Computed values

r²SCANh run on monoclinic BaCa11Si4Se10 (space group P21/m) finished: theoretical minimum direct band gap = 1.30 eV, theoretical E_g (with SOC) = 1.30 eV, ρ = 3.58 g/cm^3, energy above the convex hull of competing phases = 37 meV atom⁻¹
r²SCAN+rVV10 run on monoclinic Sr3AlN3 (space group C2/m) finished: compression modulus = 88 GPa
the study of a defect (r²SCAN, against HSE06's band edges) run on orthorhombic CdIn2GeP4 (space group Pmn21), Sn-on-In substitution finished: E_f(defect) at E_F = (E_V + E_C)/2 for the most favorable chemical potentials = 0.10 eV
DFT-r2SCAN run on tetragonal ZrIr2Pt (212) (space group P4/mmm) finished: electron work function = 4.5 eV
r²SCAN+rVV10 run on monoclinic Ti4V2O13 (space group C2/m) finished: compression modulus = 83 GPa
r²SCAN+U run on tetragonal Mg15Ni16CrO32 (space group I4/mmm) finished: formation energy per atom = -2.1 eV per atom
DFT-r2SCAN run on orthorhombic Ti4BeGe5Sb2 (space group Amm2) finished: formation energy per atom = -0.4 eV per atom
BEEF-vdW, on RPBE's structures run on orthorhombic Rh5IrAs3 (102) (space group Amm2) finished: adsorption energy ΔE_H calculated with the BEEF-vdW functional = -0.55 eV, adsorption energy ΔE_S calculated with the BEEF-vdW functional = -2.04 eV, hydrogen adsorption energy minus sulfur adsorption energy with the BEEF-vdW functional = 1.49 eV
DFT-r2SCAN run on orthorhombic Li2Ca4SiTe3 (space group Pmmn) finished: net magnetic moment μ = 0.0 μ_B/atom
DFT-HSE06 run on thenardite-type silver sulfate finished: net magnetic moment μ = 0.0 μ_B/atom
r²SCAN+U+rVV10 run on MoSiO5 (space group P212121) finished: V/N = 14 Å³/atom
DFT-r2SCAN run on rhombohedral BaLaWReN6 (space group R3) finished: ρ = 8.93 g/cm^3